First-principles data

Compound, Space group, System, Functional, Remark, Vertical photoionization energy (hole release from charge +5) [eV]
beta-Ga2O3, C2/m, "Se on O's site, on the O site with 4 Ga neighbours at a mean 2.01 Å, net spin 1 μB at charge +5 and 0 μB at charge +4", HISS, it has rearranged away from the named sites; one charge is never the lowest (negative U); an unsure charge correction; the host also self-traps holes; such values missed their lab check, 2.64